Compound	Symmetry	Case	Functional	Remark	Result
MgZrRu4	F-43m	-	AM05	-	density of electronic states g(E) within roughly 0.2 eV on either side of the Fermi level 1.139 states/eV per atom
L12 Co3Pt	-	-	PET-OMat-S (machine-learned potential)	-	bulk modulus B0 118 GPa
BrCl2HRb4	P2/m	-	r2SCAN meta-GGA	doubtful	average electron effective mass 1.46 m_0
GeSi2	P-3m1	-	PET-OMat-S (machine-learned potential)	-	V/N 21 Å^3/atom
AlIr2Ti	Fm-3m	with the lattice vectors of TiCo2Al	AM05+SOC	-	density of electronic states g(E) within roughly 0.2 eV on either side of the Fermi level 0.995 states/eV per atom
Ge2S3SnTe	Cm	-	DFT-LDA	doubtful: it includes the strain energy of another functional's geometry	mixing enthalpy with respect to C2/m Ge2SnTe4 and C2/m Ge2SnS4 20.51 meV atom⁻¹
ordered BaSrZn0.5Cd0.5	Amm2	-	DFT (PBEsol)	-	E_f -0.2 eV per atom
K2PdSe2	Immm	-	r2SCAN meta-GGA	-	computed band-gap energy 1.0 eV
W2SO5	P4mm	-	r2SCAN meta-GGA	-	V/N 18 Å^3/atom
KSSeTl	I212121	-	r2SCAN meta-GGA	doubtful	orientationally averaged electronic relative permittivity εr,∞ 5.511; n∞ (orientational average) 2.348
B2CoMo2	Immm	+1% (001) biaxial strain, out-of-plane dimension fixed	PET-OMAD-S (machine-learned potential)	-	lowest optical-branch frequency at the BZ center (negative for an imaginary mode) 200.3 cm^-1
Cd2Se2SnTe	C2/m	-	r²SCAN+SOC	-	density of electronic states g(E) within roughly 0.4 eV on either side of the Fermi level 0.148 states/eV per atom
La3AlS	Pm-3m	-	DFT (PBEsol)	-	V/N 32 Å^3/atom
MgPd6Ta	P4/mmm	-	EAM (force field)	without LO-TO splitting	highest optical phonon frequency at Γ 328 cm^-1
bixbyite In2O3	Ia-3	+3% biaxial strain in the (111) plane, other dimensions held	DFT (PBEsol)	-	average in-plane stress (tensile positive) 9.119 GPa
Ga3HfN3Zr5	Cm	-	r2SCAN meta-GGA	-	lowest optical-branch frequency at the BZ center (negative for an imaginary mode) 70.94 cm^-1
Ca2Cl6Pb	C2/m	-	r²SCAN+rVV10	-	average electron effective mass 0.86 m_0
ordered BeS0.2Te0.8	R3m	+2% (10-10) biaxial strain, out-of-plane dimension fixed	HSEsol	-	computed minimum vertical band gap 2.507 eV
AsO5Ta	P4/nmm	-2.4% uniaxial strain parallel to [110]	DFT (PBEsol)	-	lowest optical-branch frequency at the BZ center (negative for an imaginary mode) -81.55 cm^-1; orientationally averaged electronic relative permittivity εr,∞ 4.357; n∞ (orientational average) 2.087
LiCu2VSeS3	Cm	-	DFT (PBEsol)	doubtful	average electron effective mass 2.68 m_0
YHfNi	P4/nmm	-	PET-OMat-S (machine-learned potential)	-	lowest optical-branch frequency at the BZ center (negative for an imaginary mode) 79.24 cm^-1
AsCd3ClI2	Pm	with the lattice vectors of Cd3SbClI2	r2SCAN meta-GGA	-	lowest optical-branch frequency at the BZ center (negative for an imaginary mode) 26.55 cm^-1
stannite CdCu2SiTe4	I-42m	-	LAK	doubtful: it includes the strain energy of another functional's geometry	E_f -0.2 eV per atom
CdPb2S3	Immm	+1.6% (001) biaxial strain, out-of-plane dimension fixed	HSE06 hybrid DFT	-	computed minimum vertical band gap 1.792 eV
molybdenum tetraboride (MoB4)	P63/mmc	-	r2SCAN meta-GGA	-	V/N 8 Å^3/atom
S3SeTe2Zr3	Cm	(001) biaxial strain, ε = +3%	r²SCAN+D3(BJ)	without LO-TO splitting	highest optical phonon frequency at Γ 319 cm^-1
NbPtGa	F-43m	+1% uniaxial strain along [001]	r2SCAN meta-GGA	-	V/N 18 Å^3/atom
Ge2Pt4Zn	P4/mmm	-	vdW-DF3-opt2	-	computed band-gap energy 0.0 eV
ordered KSnSe2.5S0.5	P1	-	DFT (PBEsol)	-	lowest optical-branch frequency at the BZ center (negative for an imaginary mode) 45.61 cm^-1
Se8Te3W	R-3m	external pressure of 4 GPa	r²SCAN+rVV10	-	lowest optical-branch frequency at the BZ center (negative for an imaginary mode) 50.09 cm^-1
InGa5P3Sb3	P3m1	-	DFT (PBEsol)	-	lowest optical-branch frequency at the BZ center (negative for an imaginary mode) 26.08 cm^-1
Se5Ta2	Cmmm	-	DFT (PBEsol)	-	E_f -0.4 eV per atom